GaInPd2Mg4 (space group P-6m2, No. 187) by r2SCAN => ρλ figure of merit along the worst transport axis 21.2 ×10⁻¹⁶ Ω m²